First-principles data

Formula  Space group  Case  Theory  Remark  Result  measured
face-centered cubic Pb  -  -  DFT-PBEsol  -  unit-cell parameter a 4.935 angstrom; mass per unit volume 11.45 g/cm^3; average nearest-neighbor distance ⟨d_NN⟩ 3.489 angstrom; mean Pb–neighbor distance (12 nearest neighbors) 3.489 angstrom  a = 4.95 Å (fcc (A1), 293 K, 99.99% purity, X-ray diffraction), density 11.36 g/cm³ (fcc)
Ag2CuSn (100) surface  Pmn2_1  4.7 Å thick  DFT-r2SCAN  doubtful: it includes the strain energy of another functional's geometry  γ_surf 0.77 J/m2  -
MoPI  P63mc  sheet, 2 layers  rev-vdW-DF2  -  energy of cleavage 1.01 J/m2  -
Si2CGe  R3m  -  GFN1-xTB (tight binding)  -  density of states within about 0.4 eV of the Fermi energy 0.137 states/eV per atom  -